Crystal; Space group; System; Theory; Remark; Result
6H-ZnS; -; (10-10) biaxial strain, ε = -1%; Stillinger-Weber (force field); -; "energy difference ΔE with respect to the unstrained lattice 1.289 meV per atom; mean in-plane normal stress in the tension-positive convention -1.094 GPa"
cubic cesium lithium yttrium iodide Cs2LiYI6; #225; uniaxial strain ∥ [110]: +2%, transverse dimensions constant; PBEsol; -; "energy difference ΔE with respect to the unstrained lattice 1.252 meV per atom; uniaxial stress σ (positive in tension) 0.498 GPa"
In2Te3; Cmc21; -0.5% biaxial strain in the (001) plane; PET-MAD-S 1.6+D3(BJ) (machine-learned potential); -; "energy difference ΔE with respect to the unstrained lattice 0.276 meV per atom; mean in-plane normal stress in the tension-positive convention -0.275 GPa"
monoclinic Ge4SeTe3; #6; uniaxially strained by -1.6% along [100]; LDA; -; "energy difference ΔE with respect to the unstrained lattice 1.363 meV per atom; uniaxial stress σ (positive in tension) -0.996 GPa"
rhombohedral vanadium titanium zirconium nitride V2TiZr2N5; #160; uniaxially strained by -1.5% along [0001]; PET-OMat-S (machine-learned potential); -; "energy difference ΔE with respect to the unstrained lattice 2.251 meV per atom; uniaxial stress σ (positive in tension) -4.651 GPa"
Ni3Al5; C2/m; -3% biaxial strain in the (001) plane; PET-OMat-S (machine-learned potential); -; "energy difference ΔE with respect to the unstrained lattice 11.36 meV per atom; mean in-plane normal stress in the tension-positive convention -4.559 GPa"
orthorhombic Ti2Cu3 intermetallic; #63; shear strain of +3% between the [001] and [100] directions; EAM (force field); doubtful: it relaxed to a cell whose proportions differ from the given one's by over 8%; "energy difference ΔE with respect to the unstrained lattice 3.185 meV per atom; shear stress τ 2.364 GPa"
trigonal Fe7Co2 intermetallic; #164; (0001) biaxial strain, ε = +0.5%; PET-OMat-S (machine-learned potential); -; "energy difference ΔE with respect to the unstrained lattice 0.630 meV per atom; mean in-plane normal stress in the tension-positive convention 1.785 GPa"
monoclinic C4H9N; #14; shear strain of +4.5% between the [100] and [010] directions; PET-OMat-S+D3(BJ) (machine-learned potential); -; "energy difference ΔE with respect to the unstrained lattice 0.526 meV per atom; shear stress τ 0.321 GPa"
Ag3InP2O8; C2/m; +3% biaxial strain in the (001) plane, other dimensions held; PBEsol; -; "energy difference ΔE with respect to the unstrained lattice 13.23 meV per atom; mean in-plane normal stress in the tension-positive convention 5.735 GPa"
trigonal CsKTeF6; #149; shear strain of +1.2% between the [0001] and [11-20] directions; PBEsol+D3; -; "energy difference ΔE with respect to the unstrained lattice 0.097 meV per atom; shear stress τ 0.106 GPa"
orthorhombic Sc2IrCoGa4 intermetallic; #38; (001) biaxial strain, ε = +2%; PBEsol; -; "energy difference ΔE with respect to the unstrained lattice 8.169 meV per atom; mean in-plane normal stress in the tension-positive convention 4.139 GPa"
orthorhombic BaBF5; #31; (001) biaxial strain, ε = +1%; r²SCAN; -; "energy difference ΔE with respect to the unstrained lattice 0.330 meV per atom; mean in-plane normal stress in the tension-positive convention 0.926 GPa"
monoclinic CsScH2P2O8; #14; uniaxial strain ∥ [100]: +4.5%, transverse dimensions constant; r²SCAN; -; "energy difference ΔE with respect to the unstrained lattice 8.452 meV per atom; uniaxial stress σ (positive in tension) 4.611 GPa"
As4S3Te3; -; 2D slab, -3% in-plane biaxial strain; PBEsol; -; "energy difference ΔE with respect to the unstrained lattice 10.23 meV per atom; avg. in-plane σ2D (tension > 0) -2.075 N/m"
TaVIr10; Imm2; +3.6% biaxial strain in the (001) plane, other dimensions held; PET-OMat-S (machine-learned potential); -; "energy difference ΔE with respect to the unstrained lattice 77.39 meV per atom; mean in-plane normal stress in the tension-positive convention 21.89 GPa"
monoclinic Ti4Mo3 intermetallic; #12; (100) biaxial strain, ε = +3%; r²SCAN; -; "energy difference ΔE with respect to the unstrained lattice 16.61 meV per atom; mean in-plane normal stress in the tension-positive convention 5.635 GPa"
orthorhombic titanium molybdenum tantalum silicide TiMo2TaSi4; #25; (100) biaxial strain, ε = -1.2%; SevenNet-0 (machine-learned potential); -; "energy difference ΔE with respect to the unstrained lattice 2.563 meV per atom; mean in-plane normal stress in the tension-positive convention -2.190 GPa"
trigonal magnesium lead tin selenide MgPb3Sn2Se6; #156; uniaxially strained by -1% along [11-20]; PBEsol; -; "energy difference ΔE with respect to the unstrained lattice 0.501 meV per atom; uniaxial stress σ (positive in tension) -0.596 GPa"
monoclinic calcium cadmium niobium oxide CaCdNb4O12; #12; uniaxially strained by -1% along [010]; r²SCAN; -; "energy difference ΔE with respect to the unstrained lattice 0.784 meV per atom; uniaxial stress σ (positive in tension) -1.817 GPa"
orthorhombic Zr2CoNi intermetallic; #38; uniaxially strained by -1% along [001]; EAM (force field); doubtful: it relaxed to a cell whose proportions differ from the given one's by over 8%; "energy difference ΔE with respect to the unstrained lattice 0.853 meV per atom; uniaxial stress σ (positive in tension) -1.766 GPa"
trigonal W4Se5Te3; #156; (0001) biaxial strain, ε = -1%; rev-vdW-DF2; -; "energy difference ΔE with respect to the unstrained lattice 3.094 meV per atom; mean in-plane normal stress in the tension-positive convention -2.010 GPa"
orthorhombic cobalt germanide Co2Ge; #62; uniaxially strained by +1.6% along [010]; PET-OMat-S (machine-learned potential); -; "energy difference ΔE with respect to the unstrained lattice 2.057 meV per atom; uniaxial stress σ (positive in tension) 3.548 GPa"
monoclinic Fe7Ni3 intermetallic; #12; uniaxially strained by -1% along [001]; MACE-MPA-0 (machine-learned potential); -; "energy difference ΔE with respect to the unstrained lattice 0.501 meV per atom; uniaxial stress σ (positive in tension) -1.400 GPa"